* 6-coordinate surface site on α-AlF3(01-12), reaction Al(OH)3* → Al vacancy + Al(OH)3(g) at a top Al atom (originally bonded to 6 F), in-plane supercell area: 1.92 nm2: rev-vdW-DF2//r2SCAN+rVV10 (remark: not checked against measurements; a state may be metastable) energy change on desorption of the etch product 5.94 eV
* β-phase ZrF4(100) with a single added ZrF4 unit, reaction Zr(acnac)2* + 2 F* → ZrF2(acnac)2(g) (acnac = 4-iminopent-2-en-2-olate) at the added Zr atom (originally bonded to 6 F), in-plane supercell area: 1.54 nm2: ωB97M-V//r2SCAN+rVV10 (remark: not checked against measurements) energy change on desorption of the etch product 3.32 eV
* HfF4(-111) surface, reaction Hf(CH3)* + 3 F* → Hf vacancy + HfF3(CH3)(g) at a top Hf atom (originally bonded to 6 F), in-plane supercell area: 1.78 nm2: HSE06-D3(BJ)//r2SCAN+rVV10 (remark: not checked against measurements) energy change on desorption of the etch product 2.67 eV